H-terminated Si(111) (one H per surface Si) after addition of 2.6 HCl per nm², recoil ejection of SiCl3 from the surface, single trajectory, recoil energy 4.052 eV, whole SiCl3 group kicked along the outward surface normal, 1 Si–Si bond to the surface, group's Si atom 0.82 Å below the topmost atom, 1.15 nm² cell, 0 K | r²SCAN molecular dynamics | maximum restoring force on SiCl3: 2.12 eV/Å | outward z-displacement of SiCl3 at the point of maximum force: 1.36 Å | polar emission angle of SiCl3 on clearing the surface: 2 degrees | in-plane centre-of-mass kinetic energy of the SiCl3 group as it comes free: 0.00 eV | rotation-vibration kinetic energy of the SiCl3 fragment as it breaks free of the surface: 0.05 eV | kinetic energy of the substrate when the SiCl3 group clears the surface: 0.61 eV